We ran r2SCAN+rVV10 on Sb2AsP (Cm) and found that its electric field gradient V_zz at As is -8.66 ×10²¹ V/m², its arsenic electric field gradient (EFG) asymmetry parameter is 0.21, its As quadrupolar coupling constant C_Q (absolute value) is 65.2 MHz, its highest NQR transition frequency for As is 32.8 MHz, its electric field gradient V_zz at P is -5.22 ×10²¹ V/m² and its phosphorus electric field gradient (EFG) asymmetry parameter is 0.04. When UWC2 (Pnma) is calculated with DFT (r2SCAN), the electric field gradient V_zz at W is 19.6 ×10²¹ V/m² and the tungsten electric field gradient (EFG) asymmetry parameter is 0.41. When ordered BaMg0.75Zn0.25 (Pmm2) is calculated with DFT (r2SCAN), the electric field gradient V_zz at Zn is -5.61 ×10²¹ V/m², the zinc electric field gradient (EFG) asymmetry parameter is 0.25, the Zn quadrupolar coupling constant C_Q (absolute value) is 16.5 MHz and the highest NQR transition frequency for Zn is 4.90 MHz. We ran DFT (r2SCAN) on Sc6Sb2As3Te (C2/m) and found that its electric field gradient V_zz at Sb is -1.08 ×10²¹ V/m², its antimony electric field gradient (EFG) asymmetry parameter is 0.29, its Sb quadrupolar coupling constant C_Q (absolute value) is 14.2 MHz, its highest NQR transition frequency for Sb is 4.19 MHz, its electric field gradient V_zz at Te is 2.56 ×10²¹ V/m² and its tellurium electric field gradient (EFG) asymmetry parameter is 0.32. We ran DFT (r2SCAN) on ordered Mg2.75Zn2.25Cu (Cmmm) and found that its electric field gradient V_zz at Cu is 1.48 ×10²¹ V/m², its copper electric field gradient (EFG) asymmetry parameter is 0.54, its Cu quadrupolar coupling constant C_Q (absolute value) is 7.85 MHz and its highest NQR transition frequency for Cu is 4.11 MHz. We ran DFT (r2SCAN) on Cu2CdO4 (I41/amd) and found that its electric field gradient V_zz at Cu is -16.0 ×10²¹ V/m², its copper electric field gradient (EFG) asymmetry parameter is 0.21, its Cu quadrupolar coupling constant C_Q (absolute value) is 85.3 MHz, its highest NQR transition frequency for Cu is 43.0 MHz, its electric field gradient V_zz at Cd is -10.3 ×10²¹ V/m² and its cadmium electric field gradient (EFG) asymmetry parameter is 0.00. When CaLaCrSnO6 (Pc) is calculated with r2SCAN+U, the electric field gradient V_zz at Sn is 1.16 ×10²¹ V/m² and the tin electric field gradient (EFG) asymmetry parameter is 0.91. We ran DFT (r2SCAN) on BaMnP2S8 (P-3) and found that its electric field gradient V_zz at Ba is 1.63 ×10²¹ V/m², its barium electric field gradient (EFG) asymmetry parameter is 0.00, its Ba quadrupolar coupling constant C_Q (absolute value) is 9.32 MHz, its highest NQR transition frequency for Ba is 4.66 MHz, its electric field gradient V_zz at Mn is -0.72 ×10²¹ V/m² and its manganese electric field gradient (EFG) asymmetry parameter is 0.00. When C21H17ClFN3O2 (P1) is calculated with r2SCAN+rVV10, the electric field gradient V_zz at Cl is 34.9 ×10²¹ V/m², the chlorine electric field gradient (EFG) asymmetry parameter is 0.14, the Cl quadrupolar coupling constant C_Q (absolute value) is 68.9 MHz, the highest NQR transition frequency for Cl is 34.6 MHz, the electric field gradient V_zz at F is 27.3 ×10²¹ V/m² and the fluorine electric field gradient (EFG) asymmetry parameter is 0.20. When Na3In(PO4)2 (P2_1/c) is calculated with DFT (r2SCAN), the electric field gradient V_zz at In is 4.77 ×10²¹ V/m², the indium electric field gradient (EFG) asymmetry parameter is 0.68, the In quadrupolar coupling constant C_Q (absolute value) is 89.0 MHz and the highest NQR transition frequency for In is 14.3 MHz. We ran r2SCAN+rVV10 on VBSe3 (R-3) and found that its electric field gradient V_zz at V is 1.61 ×10²¹ V/m², its vanadium electric field gradient (EFG) asymmetry parameter is 0.00, its V quadrupolar coupling constant C_Q (absolute value) is 2.02 MHz, its highest NQR transition frequency for V is 0.433 MHz, its electric field gradient V_zz at B is -1.21 ×10²¹ V/m² and its boron electric field gradient (EFG) asymmetry parameter is 0.00. When BaSrCuS3 (Cmcm) is calculated with r2SCAN+rVV10, the electric field gradient V_zz at Ba is -4.99 ×10²¹ V/m², the barium electric field gradient (EFG) asymmetry parameter is 0.01, the Ba quadrupolar coupling constant C_Q (absolute value) is 28.5 MHz, the highest NQR transition frequency for Ba is 14.2 MHz, the electric field gradient V_zz at Sr is 3.22 ×10²¹ V/m² and the strontium electric field gradient (EFG) asymmetry parameter is 0.98. When Y3RhSi3 (Pnma) is calculated with DFT (r2SCAN), the electric field gradient V_zz at Rh is 1.71 ×10²¹ V/m² and the rhodium electric field gradient (EFG) asymmetry parameter is 0.92. When CuAg14In (Amm2) is calculated with DFT (r2SCAN), the electric field gradient V_zz at Cu is 0.92 ×10²¹ V/m², the copper electric field gradient (EFG) asymmetry parameter is 0.84, the Cu quadrupolar coupling constant C_Q (absolute value) is 4.92 MHz, the highest NQR transition frequency for Cu is 2.73 MHz, the electric field gradient V_zz at In is 1.29 ×10²¹ V/m² and the indium electric field gradient (EFG) asymmetry parameter is 0.52. When FeCo6Ni (Amm2) is calculated with DFT (r2SCAN), the electric field gradient V_zz at Fe is 0.59 ×10²¹ V/m², the iron electric field gradient (EFG) asymmetry parameter is 0.96, the electric field gradient V_zz at Ni is 1.02 ×10²¹ V/m², the nickel electric field gradient (EFG) asymmetry parameter is 0.44, the Ni quadrupolar coupling constant C_Q (absolute value) is 4.00 MHz and the highest NQR transition frequency for Ni is 2.06 MHz. When Cs2MnGaS4 (Fddd) is calculated with r2SCAN+rVV10, the electric field gradient V_zz at S is -8.07 ×10²¹ V/m², the sulfur electric field gradient (EFG) asymmetry parameter is 0.56, the S quadrupolar coupling constant C_Q (absolute value) is 13.5 MHz and the highest NQR transition frequency for S is 7.11 MHz. When LiLu(CN2)2 (Pbcn) is calculated with DFT (r2SCAN), the electric field gradient V_zz at Li is -0.027 ×10²¹ V/m², the lithium electric field gradient (EFG) asymmetry parameter is 0.31, the Li quadrupolar coupling constant C_Q (absolute value) is 0.027 MHz, the highest NQR transition frequency for Li is 0.014 MHz, the electric field gradient V_zz at Lu is 9.27 ×10²¹ V/m² and the lutetium electric field gradient (EFG) asymmetry parameter is 0.16. We ran r2SCAN+rVV10 on C14H11ClN2OS (P-1) and found that its electric field gradient V_zz at O is -14.8 ×10²¹ V/m², its oxygen electric field gradient (EFG) asymmetry parameter is 0.23, its O quadrupolar coupling constant C_Q (absolute value) is 9.13 MHz, its highest NQR transition frequency for O is 2.71 MHz, its electric field gradient V_zz at S is 19.6 ×10²¹ V/m² and its sulfur electric field gradient (EFG) asymmetry parameter is 0.97. When Pd6ZnAl (P4/mmm) is calculated with DFT (r2SCAN), the electric field gradient V_zz at Zn is 0.47 ×10²¹ V/m², the zinc electric field gradient (EFG) asymmetry parameter is 0.00, the Zn quadrupolar coupling constant C_Q (absolute value) is 1.38 MHz, the highest NQR transition frequency for Zn is 0.415 MHz, the electric field gradient V_zz at Al is -0.23 ×10²¹ V/m² and the aluminum electric field gradient (EFG) asymmetry parameter is 0.00. When TlPaWO6 (Imma) is calculated with DFT (r2SCAN), the electric field gradient V_zz at Tl is -16.4 ×10²¹ V/m², the thallium electric field gradient (EFG) asymmetry parameter is 0.19, the electric field gradient V_zz at Pa is -24.5 ×10²¹ V/m², the protactinium electric field gradient (EFG) asymmetry parameter is 0.01, the electric field gradient V_zz at W is 7.41 ×10²¹ V/m² and the tungsten electric field gradient (EFG) asymmetry parameter is 0.41. When Ta2V3Mo4 (C2/m) is calculated with DFT (r2SCAN), the electric field gradient V_zz at Ta is 4.97 ×10²¹ V/m², the tantalum electric field gradient (EFG) asymmetry parameter is 0.46, the Ta quadrupolar coupling constant C_Q (absolute value) is 381 MHz and the highest NQR transition frequency for Ta is 79.8 MHz. When NiAgZn2 (R-3m) is calculated with DFT (r2SCAN), the electric field gradient V_zz at Zn is -2.95 ×10²¹ V/m², the zinc electric field gradient (EFG) asymmetry parameter is 0.00, the Zn quadrupolar coupling constant C_Q (absolute value) is 8.70 MHz and the highest NQR transition frequency for Zn is 2.61 MHz. We ran DFT (r2SCAN) on LaRhGeSi2 (I4mm) and found that its electric field gradient V_zz at Ge is -6.87 ×10²¹ V/m², its germanium electric field gradient (EFG) asymmetry parameter is 0.00, its Ge quadrupolar coupling constant C_Q (absolute value) is 32.6 MHz, its highest NQR transition frequency for Ge is 5.43 MHz, its electric field gradient V_zz at Si is 6.08 ×10²¹ V/m² and its silicon electric field gradient (EFG) asymmetry parameter is 0.17. When NaRhUSe3 (Cmcm) is calculated with DFT (r2SCAN), the electric field gradient V_zz at Na is 0.16 ×10²¹ V/m², the sodium electric field gradient (EFG) asymmetry parameter is 0.88, the Na quadrupolar coupling constant C_Q (absolute value) is 0.411 MHz, the highest NQR transition frequency for Na is 0.230 MHz, the electric field gradient V_zz at Rh is -10.5 ×10²¹ V/m² and the rhodium electric field gradient (EFG) asymmetry parameter is 0.59. When BaAsS3 (Pna21) is calculated with r2SCAN+rVV10, the electric field gradient V_zz at Ba is -5.00 ×10²¹ V/m², the barium electric field gradient (EFG) asymmetry parameter is 0.65, the Ba quadrupolar coupling constant C_Q (absolute value) is 28.5 MHz, the highest NQR transition frequency for Ba is 15.2 MHz, the electric field gradient V_zz at As is 7.89 ×10²¹ V/m² and the arsenic electric field gradient (EFG) asymmetry parameter is 0.77. When NaTiF4 (Pbcn) is calculated with r2SCAN+U, the electric field gradient V_zz at Na is 1.25 ×10²¹ V/m², the sodium electric field gradient (EFG) asymmetry parameter is 0.60, the Na quadrupolar coupling constant C_Q (absolute value) is 3.14 MHz, the highest NQR transition frequency for Na is 1.66 MHz, the electric field gradient V_zz at Ti is 2.67 ×10²¹ V/m² and the titanium electric field gradient (EFG) asymmetry parameter is 0.00. We ran DFT (r2SCAN) on Na2TcCl2F4 (C2/m) and found that its electric field gradient V_zz at F is 10.9 ×10²¹ V/m² and its fluorine electric field gradient (EFG) asymmetry parameter is 0.16. We ran DFT (r2SCAN) on Mo2P (P2_1/m) and found that its electric field gradient V_zz at P is 1.13 ×10²¹ V/m² and its phosphorus electric field gradient (EFG) asymmetry parameter is 0.96. We ran r2SCAN+U on Y2MgNiO6 (R-3) and found that its electric field gradient V_zz at Y is 9.84 ×10²¹ V/m², its yttrium electric field gradient (EFG) asymmetry parameter is 0.00, its electric field gradient V_zz at Mg is 0.72 ×10²¹ V/m², its magnesium electric field gradient (EFG) asymmetry parameter is 0.00, its Mg quadrupolar coupling constant C_Q (absolute value) is 3.45 MHz and its highest NQR transition frequency for Mg is 1.04 MHz. When Y2Ru2Sn2C (C2/m) is calculated with DFT (r2SCAN), the electric field gradient V_zz at Y is 4.00 ×10²¹ V/m², the yttrium electric field gradient (EFG) asymmetry parameter is 0.10, the electric field gradient V_zz at Ru is 3.20 ×10²¹ V/m², the ruthenium electric field gradient (EFG) asymmetry parameter is 0.56, the Ru quadrupolar coupling constant C_Q (absolute value) is 35.6 MHz and the highest NQR transition frequency for Ru is 10.1 MHz. We ran r2SCAN+rVV10 on LaZnBi2 (P4/nmm) and found that its electric field gradient V_zz at La is -1.70 ×10²¹ V/m², its lanthanum electric field gradient (EFG) asymmetry parameter is 0.00, its La quadrupolar coupling constant C_Q (absolute value) is 8.47 MHz, its highest NQR transition frequency for La is 1.82 MHz, its electric field gradient V_zz at Zn is -1.54 ×10²¹ V/m² and its zinc electric field gradient (EFG) asymmetry parameter is 0.00. We ran DFT (r2SCAN) on ScMg2Ag6 (C2/c) and found that its electric field gradient V_zz at Sc is -0.59 ×10²¹ V/m², its scandium electric field gradient (EFG) asymmetry parameter is 0.88, its Sc quadrupolar coupling constant C_Q (absolute value) is 3.16 MHz, its highest NQR transition frequency for Sc is 0.621 MHz, its electric field gradient V_zz at Mg is -0.27 ×10²¹ V/m² and its magnesium electric field gradient (EFG) asymmetry parameter is 0.65.